DFT results

compound & space group & functional & remark & result \\
\hline
strontium orthosilicate & Fddd, no. 70 & DFT-r2SCAN & - & average volume per atom 15.1 A^3/atom \\
CdC6O4Cl2·3H2O & C2/c & r²SCAN with spin–orbit coupling & The undoped crystal's own electrons and holes change the coefficient by 10 μV/K or more up to 10¹⁸ per cm³ at 900 K, and the second set's often at heavier doping and lower temperature too. Those values hang on the gap, and on giving electrons and holes the same relaxation time. r2SCAN usually makes a gap too narrow. HSE06 gives these bands a gap of 2.11 eV; The holes are so heavy that they may hop rather than move in bands, which the calculation assumes & intrinsic thermopower at 900 K with a scattering rate proportional to the density of states 437 μV/K \\
MgCdTe2 & R3m & r²SCAN+rVV10 & - & averaged Mg self-IFC 79 N/m; averaged Cd self-IFC 77 N/m; averaged Te self-IFC 100 N/m \\
HgP2 & Pna21, no. 33 & r²SCAN with spin–orbit coupling & - & intrinsic thermopower at 900 K with a scattering rate proportional to the density of states 96 μV/K \\